DFT results

Neutral B in an interstitial position (B_i) in Zn3Mg4 (No. 148) (28-atom cell, Zn-rich) was studied in PET-OMAD-S (machine-learned potential), where its formation energy E_f equals 1.67 eV.
Within PBEsol, Ga incorporated on the Ge sublattice (Ga_Ge) in L12 Ni3Ge (No. 221) (1 in 8) is found to have an electronic DOS in a window of about ±0.4 eV centered on the Fermi energy of 0.761 states/eV per atom.
A neutral Sn antisite on the Ca site (Sn_Ca) (site 1 of 4) in Sn2Ca7GeN2 (No. 65) (24-atom cell) was studied in PBEsol, where its electronic DOS in a window of about ±0.4 eV centered on the Fermi energy equals 0.243 states/eV per atom.
Within r2SCAN+SOC, the (11-20) surface plane of ZnRh2Ba (No. 166) (4.4 Å film) is found to have an E_surf of 1.14 J m⁻².
Within HSE06, the (101) surface of Th2Ge (I4/mcm) (4.6 Å film) (remark: doubtful: it includes the strain energy of another functional's geometry) is found to have an E_surf of 1.37 J m⁻².
Within HSE06, InGa3AsBi3 (No. 38) is found to have a calculated band-gap energy of 0.00 eV.
A neutral vacant W site (Va_W) (site 1 of 2) in CoRu5W2 (No. 38) (32-atom cell, from the pure elements) was studied in HSE06 (remark: doubtful: it includes the strain energy of another functional's geometry), where its formation energy E_f equals 4.15 eV.
The (110) surface plane of TaKN2 (No. 122) (8.2 Å film) was studied in sX-LDA, where its electron affinity equals 2.62 eV.
Within HSE06, SnLaMg (No. 139) (remark: doubtful: it includes the strain energy of another functional's geometry) is found to have an E_f of -0.73 eV atom⁻¹.
A neutral vacant Sb site (Va_Sb) (next to 1 Al, 1 Ga and 2 In) in Al2GaIn3Sb6 (No. 3) (24-atom cell, from the pure elements) was studied in HSE06 (remark: doubtful: it includes the strain energy of another functional's geometry), where its formation energy E_f equals 2.85 eV.
Within HISS, the (100) surface plane of Ti2Te3 (No. 12) (18.0 Å film) (remark: doubtful) is found to have a calculated band-gap energy of 0.54 eV.
Within r2SCAN+rVV10, the (001) surface of Nb2O2F3 (C2/c) (13.4 Å film) is found to have an electronic DOS in a window of about ±0.2 eV centered on the Fermi energy of 0.313 states/eV per atom.